Computed values

rev-vdW-DF2//r²SCAN+rVV10 predicts that the reaction PH3(g) → PH2* + H* (dissociative adsorption) at the two atoms of one dimer (bare Si and bare Si) on clean 2×1-reconstructed Si(001) surface with one Ga impurity just beneath the reaction site (slab model with a 2.36 nm² lateral cell) (remark: not checked against measurements; the adsorbed state is at another site) has an adsorption energy prior to reaction, negative for binding of -1.14 eV.

HSE06-D3(BJ)//r²SCAN+rVV10 predicts that the etch step (*Ge)(*Si)SiCl2 + HCl(g) → (*Si)SiCl3 + *GeH (HCl breaking the Si-Ge back bond; once the site has reacted with 1 HCl) on Si₀.₅Ge₀.₅(100)-(2×1) slab with every dimer atom bonded to a single Cl (periodic surface cell, 1.22 nm² in area) (remark: not checked against measurements; includes the strain of a crowded layer; one random arrangement of the alloy) has a pre-reaction adsorption energy, negative for a bound state of -0.19 eV and an energy change of reaction from isolated reactants to product, best site found of -0.25 eV.

r²SCAN+rVV10 predicts that the reaction AsH3(g) → AsH2* + H* (dissociative adsorption) at the two atoms of one dimer (bare Ge and bare Ge) on bare Ge(001)-(2×1) surface, biaxial strain −3.0% (slab model with a 2.41 nm² lateral cell) (remark: not checked against measurements) has an adsorption energy prior to reaction, negative for binding of -0.83 eV and an energy of reaction, from isolated reactants to product of -1.73 eV.

HSE06-D3(BJ)//r²SCAN+rVV10 predicts that the etch step (*O)2SiF2 + HCOOH(g) → (*O)SiF2(OCHO) + *OH (HCOOH breaking the Si-O back bond) on α-quartz SiO₂(0001) with a geminal silanol density of 9.7 × 10^14 OH/cm² (periodic surface cell, 1.44 nm² in area) (remark: not checked against measurements) has a pre-reaction adsorption energy, negative for a bound state of -0.74 eV, a reaction energy referenced to the separated reactants of 0.75 eV and an energy change of reaction from isolated reactants to product, best site found of 0.18 eV.

rev-vdW-DF2//r²SCAN+rVV10 gives the etch step HF(g) → F (on 2 Cu) + H (on 3 Cu) (HF breaking its H-F bond) on bare Cu(110) (1.08 nm² cell) (remark: not checked against measurements) a pre-reaction adsorption energy, negative for a bound state of -0.22 eV and a reaction energy referenced to the separated reactants of -0.61 eV.

HSE06-D3(BJ)//r²SCAN+rVV10 with a ωB97M-V cluster correction gives the reaction Si2Cl6(g) → Si2Cl5* + Cl* (dissociative adsorption) at the two atoms of one dimer (bare Si and bare Si) on otherwise H-passivated Si(001)-(2 × 1) surface (simulation box cross-sectional area: 2.36 nm2) (remark: not checked against measurements) an adsorption energy prior to reaction (negative values indicate binding) of -0.66 eV and a reaction energy ΔEr with respect to the isolated reactants of -2.92 eV.

r²SCAN+rVV10 predicts that the reaction Zn(CH3)2(g) + H* → ZnCH3* + CH4(g) (exchange with a surface group; the molecule's C atom bonds to the surface group's H atom, and the rest of the molecule stays on the surface) at a surface P atom on GaP(001) 2×2 surface under H coverage (one H per dimer, 1.18 nm² cell) (remark: not checked against measurements) has an adsorption energy prior to reaction, negative for binding of -0.53 eV, an overall reaction energy, from separated reactants to separated products of -1.17 eV, a product-complex energy relative to the separated reactants (products adsorbed, not yet desorbed) of -1.32 eV and an energy needed to release the adsorbed product into the gas phase of 0.15 eV.

HSE06-D3(BJ)//r²SCAN+rVV10 gives the reaction O-H* + AlMe2(OiPr) → O-AlMe(OiPr)* + CH4 (first ligand exchange) on a-HfO₂ with 6.7 OH/nm² (slab model with a 1.19 nm² lateral cell) (remark: not checked against measurements; one patch of a glass that a learned potential made) an adsorption energy prior to reaction, negative for binding of -2.67 eV, an overall reaction energy, from separated reactants to separated products of -3.22 eV, a reaction energy at the most stable site found, from separated reactants to separated products of -3.90 eV, a product-complex energy relative to the separated reactants (products adsorbed, not yet desorbed) of -3.53 eV and an energy needed to release the adsorbed product into the gas phase of 0.31 eV.

rev-vdW-DF2//r²SCAN+rVV10 gives the ligand transfer F* + HCOOH → HCOO* + HF, which hands HCOO to a top Al atom (originally bonded to 5 F) on α-AlF3(01-12) at its fivefold site (1.92 nm² cell) (remark: not checked against measurements) a pre-reaction adsorption energy, negative for a bound state of -1.89 eV, a net reaction energy including product desorption, relative to the separated reactants of -0.97 eV, a final-state energy before desorption, relative to the separated reactants of -1.80 eV and an energy of the desorbed gaseous product relative to its adsorbed state of 0.82 eV.

rev-vdW-DF2//r²SCAN+rVV10 gives the ligand transfer F* + SiCl4 → Cl* + SiFCl3, which hands Cl to a top Zn atom (originally bonded to 5 F) on ZnF2(110) (1.65 nm² cell) (remark: not checked against measurements) a pre-reaction adsorption energy, negative for a bound state of -0.61 eV, a net reaction energy including product desorption, relative to the separated reactants of -0.77 eV, a final-state energy before desorption, relative to the separated reactants of -0.77 eV and an energy of the desorbed gaseous product relative to its adsorbed state of 0.00 eV.

r²SCAN+rVV10 gives the ligand transfer F* + TiCl4 → Cl* + TiFCl3, which hands Cl to a top Ti atom (originally bonded to 4 O and 2 F) on fluorinated anatase TiO₂(101) with an F coverage of 10.3 nm⁻² (periodic surface cell, 1.16 nm² in area) (remark: not checked against measurements) a pre-reaction adsorption energy, negative for a bound state of -0.39 eV, a net reaction energy including product desorption, relative to the separated reactants of 0.00 eV, a final-state energy before desorption, relative to the separated reactants of -0.43 eV and an energy of the desorbed gaseous product relative to its adsorbed state of 0.42 eV.

HSE06-D3(BJ)//r²SCAN+rVV10 predicts that the reaction O-H* + Si2H6 → O-SiH3* + SiH4 (first ligand exchange) on hydroxylated α-Al2O3(0001), with 15.3 bridging OH per nm² (1.37 nm² cell) (remark: not checked against measurements) has an adsorption energy prior to reaction, negative for binding of -0.50 eV, an overall reaction energy, from separated reactants to separated products of 0.65 eV, a reaction energy at the most stable site found, from separated reactants to separated products of -1.11 eV, a product-complex energy relative to the separated reactants (products adsorbed, not yet desorbed) of 0.24 eV and an energy needed to release the adsorbed product into the gas phase of 0.41 eV.

HSE06-D3(BJ)//r²SCAN+rVV10 gives the ligand transfer F* + HCl → Cl* + HF, which hands Cl to a top In atom (originally bonded to 6 F) on (011̄2) facet of InF₃ (periodic surface cell, 1.17 nm² in area) (remark: not checked against measurements) a pre-reaction adsorption energy, negative for a bound state of -0.29 eV, a net reaction energy including product desorption, relative to the separated reactants of -0.44 eV, a final-state energy before desorption, relative to the separated reactants of -1.05 eV and an energy of the desorbed gaseous product relative to its adsorbed state of 0.61 eV.

HSE06-D3(BJ)//r²SCAN+rVV10 gives the reaction GeH4(g) → GeH3* + H* (dissociative adsorption; GeH3 goes to the Al rest atom and H to the Al adatom) at an adatom and the nearest rest atom (bare Al and bare Al) on clean AlN(0001) with a 2×2 Al-adatom reconstruction (slab model with a 1.00 nm² lateral cell) (remark: not checked against measurements) an adsorption energy prior to reaction, negative for binding of -0.72 eV.

HSE06-D3(BJ)//r²SCAN+rVV10 predicts that the etch step *In + *OH + HCl(g) → *In-Cl + H2O(g) (HCl turning OH into H2O, with its Cl going to In) on a-InGaZnO₄ with 6.9 OH/nm² (periodic surface cell, 1.16 nm² in area) (remark: not checked against measurements; one patch of a glass that a learned potential made; the surface is metastable, as it has a lower form) has a pre-reaction adsorption energy, negative for a bound state of -0.47 eV, a net reaction energy including product desorption, relative to the separated reactants of -1.16 eV, a final-state energy before desorption, relative to the separated reactants of -1.59 eV and an energy of the desorbed gaseous product relative to its adsorbed state of 0.43 eV.

rev-vdW-DF2//r²SCAN+rVV10 predicts that the etch step (*C)3Si(OH) + H2O(g) → (*C)2Si(OH)2 + *CH (H2O breaking the Si-C back bond) on 4H-SiC(0001), with one OH on each top Si atom (0.98 nm² cell) (remark: not checked against measurements; on the hexagonally stacked one of this polytype's two terraces) has a pre-reaction adsorption energy (negative = favorable) of -0.44 eV, a ΔE_rxn from isolated reactants to product of 1.90 eV and a net energy change from non-interacting reactants to product at the preferred site among those tested of 1.77 eV.

HSE06-D3(BJ)//r²SCAN+rVV10 with a CCSD(T) cluster correction gives the etch step (*N)2(*NH)SiF + H2O(g) → (*N)2SiF(OH)···*NH2 (H2O adding across the Si-N back bond (to *NH); biaxially strained by -4%) on β-phase Si₃N₄ (0001) surface functionalized with NH₂ at 6.0 groups/nm² and NH at 6.0 groups/nm² (simulation box with 1.38 nm² in-plane area) (remark: not checked against measurements) a pre-reaction adsorption energy (negative = favorable) of -0.41 eV and a ΔE_rxn from isolated reactants to product of 0.79 eV.

rev-vdW-DF2//r²SCAN+rVV10 predicts that the reaction Sb(CH3)3(g) → Sb(CH3)2* + CH3* (dissociative adsorption; Sb(CH3)2 goes to the In atom and CH3 to the P atom) at the two atoms of one dimer (bare In and bare P) on clean (2×4)-reconstructed (001) surface of InP with mixed dimers (slab model with a 2.77 nm² lateral cell) (remark: not checked against measurements) has an adsorption energy prior to reaction, negative for binding of -0.67 eV and an energy of reaction, from isolated reactants to product of -1.06 eV.

rev-vdW-DF2//r²SCAN+rVV10 predicts that the etch step CHF3(g) → CHF (on 1 O) + 2 F (each on 1 Ir) (CHF3 breaking its C-F bond) on bare IrO2(110) (1.20 nm² cell) (remark: not checked against measurements) has a pre-reaction adsorption energy, negative for a bound state of -0.60 eV.

rev-vdW-DF2//r²SCAN+rVV10 predicts that the reaction HCl(g) → Cl* + H* (dissociative adsorption; Cl goes to the Ga adatom and H to the Ga rest atom) at an adatom and the nearest rest atom (bare Ga and bare Ga) on clean GaN(0001) with a 2×2 Ga-adatom reconstruction (slab model with a 1.05 nm² lateral cell) (remark: not checked against measurements) has an adsorption energy prior to reaction, negative for binding of -0.19 eV and an energy of reaction, from isolated reactants to product of -1.83 eV.

rev-vdW-DF2//r²SCAN+rVV10 gives the etch step CHF3(g) → CHF2 (on 1 Pd) + F (on 3 Pd) (CHF3 breaking its C-F bond) on clean Pd(111) slab (periodic surface cell, 1.05 nm² in area) (remark: not checked against measurements; its electronic state is in doubt) a pre-reaction adsorption energy, negative for a bound state of -0.17 eV and a reaction energy referenced to the separated reactants of 0.53 eV.

r²SCAN+rVV10 gives the etch step NF3(g) → 2 F (each on 2 Rh) + F (on 3 Rh) + N (on 3 Rh) (NF3 breaking its N-F bond) on clean Rh(111) slab (periodic surface cell, 0.99 nm² in area) (remark: not checked against measurements; r2SCAN+rVV10's magnetism here may be an artefact) a pre-reaction adsorption energy, negative for a bound state of -0.60 eV and a reaction energy referenced to the separated reactants of -6.99 eV.

rev-vdW-DF2//r²SCAN+rVV10 gives the reaction PH3(g) + H* → PH2* + H2(g) (exchange with a surface group; the molecule's H atom bonds to the surface group's H atom, and the rest of the molecule stays on the surface) at a surface P atom on In₀.₅Ga₀.₅P(001) 2×2 surface under H coverage (one H per dimer, 1.28 nm² cell) (remark: not checked against measurements; one random arrangement of the alloy) an adsorption energy prior to reaction, negative for binding of -0.33 eV, an overall reaction energy, from separated reactants to separated products of 0.43 eV, a product-complex energy relative to the separated reactants (products adsorbed, not yet desorbed) of 0.39 eV and an energy needed to release the adsorbed product into the gas phase of 0.05 eV.